compound & space group & system & functional & remark & result \\
\hline
InGaSeTe & P3m1 & I dopant on a Te site (next to 3 Ga), 1 in every 8 substituted & PBE+D3(BJ) & doubtful & substitution energy E$_{sub}$ 0.1 eV \\
Ti$_{6}$Si$_{6}$C$_{11}$As & Cm & two dopants in close proximity & DFT-PBEsol & - & minimum As–As separation 3.164 Å \\
3R-tungsten disulfide & R3m & nanosheet, 5 ML & PBE+D3(BJ) & - & average nearest-neighbor distance 2.408 Å; thickness d from the bottommost to the topmost atom 27.37 Å; average layer spacing d$_{avg}$ 6.054 Å \\
Li$_{2}$TaNbO$_{6}$ & R3 & Mo dopant on a Ta site, 1 in every 4 substituted & LDA+U & doubtful & total magnetic moment per cell 0.335 μB; maximum spin magnetic moment on a single atom 0.194 μB \\